1. Sr2SnH8 [C2/m], -1% biaxial strain in the (001) plane: DD-r2SCANH computed direct band gap 4.498 eV
2. La-Ni-Pt-Sn compound LaNiPtSn2 [P4/nmm, tetragonal]: DFT-r2SCAN volume per atom 21.4 Å3/atom
3. PbGe3SSe3 [Cm], -1.5% uniaxial strain along [010]: DFT-HSE06 computed band gap 0.67 eV
4. Cu4BeZnGe2Se6Te2 [Pm, monoclinic], biaxially strained by +1.6% in the (001) plane: DFT-r2SCAN strain energy 4.338 meV atom⁻¹, average of the two in-plane principal stresses (tension taken as positive) 1.985 GPa
5. lanthanum scandium oxide (LaSc3O6) [Imm2, orthorhombic], biaxially strained by -1% in the (010) plane: DFT-r2SCAN cell length a 5.655 Å, unit-cell parameter b 8.088 Å, lattice constant c 5.444 Å, mass per unit volume 4.931 g/cm^3, average nearest-neighbor distance 2.082 Å, shortest O–X distance (X in the first shell) 2.059 Å
6. GaB3N3As [P3m1, trigonal]: DFT-HSE06 (remark: doubtful) computed direct band gap 0.494 eV
7. NaVO2 [P2/c]: DFT-PBEsol volume per atom 9.9 Å3/atom
8. BaSrZn2 [R3m]: DFT-PBEsol K_0 17 GPa